At the the RPA on formation and cohesion (on r²SCAN's orbitals) level, CaF2 in Fm-3m shows a formation energy E$_f$ at the RPA level of -4.19 eV atom⁻¹ and a cohesive energy in the random-phase approximation of 5.20 eV atom⁻¹. When CaF2 (Fm-3m) is measured, the formation enthalpy is -1220 kJ/mol (298 K) and the cohesive energy is 374 kcal/mol.
At the the RPA on formation and cohesion (on r²SCAN's orbitals) level, O$_3$SSi$_2$ in P2$_1$, monoclinic shows a formation energy E$_f$ at the RPA level of -2.41 eV atom⁻¹ and a cohesive energy in the random-phase approximation of 5.58 eV atom⁻¹.
At the the RPA on formation and cohesion (on r²SCAN's orbitals) level, La$_3$SnTe$_2$ in P$\bar{3}$m1, trigonal (remark: from white Sn) shows a formation energy E$_f$ at the RPA level of -1.45 eV atom⁻¹.
At the the RPA on formation and cohesion (on r²SCAN's orbitals) level, normal spinel magnesium aluminate shows a formation energy E$_f$ at the RPA level of -3.36 eV atom⁻¹ and a cohesive energy in the random-phase approximation of 5.88 eV atom⁻¹. Experimentally, MgAl2O4 (Fd-3m) has a formation enthalpy of -2315 kJ/mol (cubic) and a cohesive energy of 6.101 eV per atom.
According to the RPA on formation and cohesion (on r²SCAN's orbitals), cristobalite-type BPO4 in I-4 has a formation energy E$_f$ at the RPA level of -2.47 eV atom⁻¹ and a cohesive energy in the random-phase approximation of 5.60 eV atom⁻¹.
At the the RPA on formation and cohesion (on r²SCAN's orbitals) level, chalcopyrite ZnSiAs2 in I-42d (remark: from grey As) shows a formation energy E$_f$ at the RPA level of -0.27 eV atom⁻¹. Experimentally, it has a formation enthalpy of -92.9 kJ/mol.
At the the RPA on formation and cohesion (on r²SCAN's orbitals) level, B2 CuSc shows a formation energy E$_f$ at the RPA level of -0.27 eV atom⁻¹ and a cohesive energy in the random-phase approximation of 3.87 eV atom⁻¹.
According to the RPA on formation and cohesion (on r²SCAN's orbitals), Cu$_2$LiNbS$_4$ in I$\bar{4}$, tetragonal has a formation energy E$_f$ at the RPA level of -0.83 eV atom⁻¹ and a cohesive energy in the random-phase approximation of 4.06 eV atom⁻¹.
At the the RPA on formation and cohesion (on r²SCAN's orbitals) level, NiSnTa in F$\bar{4}$3m, cubic (remark: from white Sn) shows a formation energy E$_f$ at the RPA level of -0.14 eV atom⁻¹.
According to the RPA on formation and cohesion (on r²SCAN's orbitals), aluminum sulfide (Al$_2$S$_3$) in R$\bar{3}$c, rhombohedral has a formation energy E$_f$ at the RPA level of -1.33 eV atom⁻¹ and a cohesive energy in the random-phase approximation of 4.26 eV atom⁻¹. In experiments on Al2S3 (P61), the formation enthalpy is -724 kJ/mol (single crystal, 298 K) and the cohesive energy is 4.59 eV per atom (heats of formation).
At the the RPA on formation and cohesion (on r²SCAN's orbitals) level, tetragonal davemaoite (calcium metasilicate) shows a formation energy E$_f$ at the RPA level of -3.13 eV atom⁻¹ and a cohesive energy in the random-phase approximation of 5.80 eV atom⁻¹. In experiments on CaSiO3 (wollastonite, P-1), the formation enthalpy is -1630 kJ/mol (298 K, derived from reaction equilibria, phase equilibrium experiments).
At the the RPA on formation and cohesion (on r²SCAN's orbitals) level, (KrF$_2$)$_2$·HF in Cm, monoclinic shows a formation energy E$_f$ at the RPA level of -0.32 eV atom⁻¹ and a cohesive energy in the random-phase approximation of 1.07 eV atom⁻¹.
At the the RPA on formation and cohesion (on r²SCAN's orbitals) level, TiP-type AsHf (remark: from grey As) shows a formation energy E$_f$ at the RPA level of -1.05 eV atom⁻¹.
According to the RPA on formation and cohesion (on r²SCAN's orbitals), CuS2 in C2/m has a formation energy E$_f$ at the RPA level of -0.14 eV atom⁻¹ and a cohesive energy in the random-phase approximation of 3.05 eV atom⁻¹.
At the the RPA on formation and cohesion (on r²SCAN's orbitals) level, barium sulfate (BaSO$_4$) in P4/nmm, tetragonal shows a formation energy E$_f$ at the RPA level of -2.31 eV atom⁻¹ and a cohesive energy in the random-phase approximation of 4.70 eV atom⁻¹. As measured, BaSO4 (Pnma) has a cohesive energy of 5.06 eV per atom (298 K, standard enthalpy of atomisation). As measured, BaSO4 (barite, Pnma) has a formation enthalpy of -1473 kJ/mol (298 K).
At the the RPA on formation and cohesion (on r²SCAN's orbitals) level, CoPt2 in I41/amd (remark: from ferromagnetic hcp Co) shows a formation energy E$_f$ at the RPA level of -0.16 eV atom⁻¹.
According to the RPA on formation and cohesion (on r²SCAN's orbitals), NiSnY in Pnma, orthorhombic (remark: from white Sn) has a formation energy E$_f$ at the RPA level of -0.79 eV atom⁻¹.
At the the RPA on formation and cohesion (on r²SCAN's orbitals) level, Ba$_4$P$_2$Te in I$\bar{4}$2d, tetragonal shows a formation energy E$_f$ at the RPA level of -1.48 eV atom⁻¹ and a cohesive energy in the random-phase approximation of 3.78 eV atom⁻¹.
At the the RPA on formation and cohesion (on r²SCAN's orbitals) level, CaPt$_2$Si in Cmcm, orthorhombic shows a formation energy E$_f$ at the RPA level of -0.85 eV atom⁻¹ and a cohesive energy in the random-phase approximation of 5.15 eV atom⁻¹.
According to the RPA on formation and cohesion (on r²SCAN's orbitals), GeNb$_2$Sn$_2$Zr$_3$ in Ima2, orthorhombic (remark: from hcp Zr and white Sn) has a formation energy E$_f$ at the RPA level of -0.61 eV atom⁻¹.
According to the RPA on formation and cohesion (on r²SCAN's orbitals), AgRaSb in P6$_3$/mmc, hexagonal has a formation energy E$_f$ at the RPA level of -0.83 eV atom⁻¹ and a cohesive energy in the random-phase approximation of 3.11 eV atom⁻¹.
At the the RPA on formation and cohesion (on r²SCAN's orbitals) level, alpha-BeCl2 in Ibam shows a formation energy E$_f$ at the RPA level of -1.67 eV atom⁻¹ and a cohesive energy in the random-phase approximation of 3.51 eV atom⁻¹. In experiments on BeCl2 (Ibam), the formation enthalpy is -494 kJ/mol (SiS2 type). In experiments on BeCl2 (phase not stated), the cohesive energy is 258.9 kcal/mol.
At the the RPA on formation and cohesion (on r²SCAN's orbitals) level, C$_{16}$S$_2$Te in P1, triclinic shows a formation energy E$_f$ at the RPA level of 0.02 eV atom⁻¹ and a cohesive energy in the random-phase approximation of 6.36 eV atom⁻¹.
At the the RPA on formation and cohesion (on r²SCAN's orbitals) level, ThCr2Si2-type As$_2$BaPd$_2$ (remark: from grey As) shows a formation energy E$_f$ at the RPA level of -0.81 eV atom⁻¹.
At the the RPA on formation and cohesion (on r²SCAN's orbitals) level, AsF5 in P63/mmc shows a formation energy E$_f$ at the RPA level of -2.19 eV atom⁻¹ and a cohesive energy in the random-phase approximation of 3.26 eV atom⁻¹.
At the the RPA on formation and cohesion (on r²SCAN's orbitals) level, AlP3O6N2 in C2 shows a formation energy E$_f$ at the RPA level of -1.99 eV atom⁻¹ and a cohesive energy in the random-phase approximation of 5.11 eV atom⁻¹.
According to the RPA on formation and cohesion (on r²SCAN's orbitals), LiPN2 in I-42d has a formation energy E$_f$ at the RPA level of -0.85 eV atom⁻¹ and a cohesive energy in the random-phase approximation of 4.43 eV atom⁻¹.
According to the RPA on formation and cohesion (on r²SCAN's orbitals), Ca$_3$F$_4$Se in R$\bar{3}$m, rhombohedral has a formation energy E$_f$ at the RPA level of -3.67 eV atom⁻¹ and a cohesive energy in the random-phase approximation of 4.91 eV atom⁻¹.
According to the RPA on formation and cohesion (on r²SCAN's orbitals), tellurium dioxide (TeO$_2$) in Pbcn, orthorhombic has a formation energy E$_f$ at the RPA level of -1.06 eV atom⁻¹ and a cohesive energy in the random-phase approximation of 3.44 eV atom⁻¹. In experiments on TeO2 (P41212), the formation enthalpy is -322.6 kJ/mol (298 K) and the cohesive energy is 241.8 kcal/mol.
According to the RPA on formation and cohesion (on r²SCAN's orbitals), CaCu$_4$Mg in F$\bar{4}$3m, cubic has a formation energy E$_f$ at the RPA level of -0.12 eV atom⁻¹ and a cohesive energy in the random-phase approximation of 2.78 eV atom⁻¹.
According to the RPA on formation and cohesion (on r²SCAN's orbitals), Mg2PdPt in P4/mmm has a formation energy E$_f$ at the RPA level of -0.81 eV atom⁻¹ and a cohesive energy in the random-phase approximation of 3.78 eV atom⁻¹.
According to the RPA on formation and cohesion (on r²SCAN's orbitals), CdN$_2$Si in I$\bar{4}$2d, tetragonal has a formation energy E$_f$ at the RPA level of -0.66 eV atom⁻¹ and a cohesive energy in the random-phase approximation of 4.41 eV atom⁻¹.